Calculated properties

We ran a mean-field microkinetic model on rev-vdW-DF2 (worse than guessing on published processes) on thermal ALD of Pt from Pt(MeCp)(CH3)3 and N₂H₄ (precursor first) on Pt(111) (doses: 10 Pa for 2 s then 100 Pa for 10 s, with 5 s purges) (remark: this model missed its lab check; the model has no sink for the precursor's carbon, so any that stays limits growth; no growth of Pt, with solid C favoured; that may be false, as this functional puts deposition too far uphill; not yet steady) and found that its net Pt loading per cycle at T = 300 °C is 0.019 atoms/nm².

We ran HSE06 on r2SCAN geometries on an O atom (bonded to 1 In and 2 Ga; 3.32 Å from the defect) at an O vacancy (charge 0; the missing O was bonded to 2 In and 2 Ga; nearest metals Ga at 1.0 Å, Ga at 2.2 Å, In at 2.2 Å, In at 2.8 Å and Ga at 3.2 Å) in amorphous In-Ga oxide (In:Ga = 1:5) (remark: such values missed their lab check; a learned potential made the glass; the sign means little, as η is near 1) and found that its ¹⁷O quadrupole coupling C_Q (eQV_zz/h) is -3.95 MHz.

When a Zn atom (bonded to 4 O; 2.09 Å from the defect) at an O vacancy (charge +2; the missing O was bonded to 1 Ga and 2 Zn; nearest metals Zn at 2.1 Å, Zn at 2.3 Å, Ga at 2.9 Å, Zn at 3.1 Å and Zn at 3.2 Å) in amorphous In-Ga-Zn-O (In:Ga:Zn = 1:1:4) is calculated with LAK on r2SCAN geometries (remark: such values missed their lab check; a learned potential made the glass), the ⁶⁷Zn C_Q is 29.6 MHz.

We ran HSE06 on a Ga vacancy near the interface of SiO₂ on polar GaN (d = 6.0 Å from interface 1 into GaN, (0001) Ga-face of GaN abutting SiO₂, NN: 4 N) (remark: one site in one model) and found that its total spin magnetization in charge state -2 is 1 Bohr magnetons, its d_min(N–N) across the vacancy, q = -2 is 3.38 angstrom and its Hirshfeld spin on the main spin-bearing atom, N, q = -2 is 0.74 Bohr magnetons.